DFT results

## InGaZnO4 with an amorphous structure, O atom (bonded to 1 In and 2 Ga; 3.39 Å from the defect) at an O vacancy holding two H (charge +2; as one H on metal and a hydroxyl; the missing O was bonded to 3 In and 1 Zn; nearest metals Zn at 1.7 Å, In at 2.2 Å, In at 2.3 Å, In at 2.5 Å and Zn at 3.0 Å)
r2SCAN results
remark: not checked against measurements; a learned potential made the glass; without the cell's charged background, about 0.2 eV higher per unit of positive charge; with the core hole its sign may differ
initial-state O 1s core-level binding energy shift relative to the O average in the defect-free film: -0.23 eV
initial-state O 1s core-level binding energy shift relative to the same atom in the defect-free structure: 0.05 eV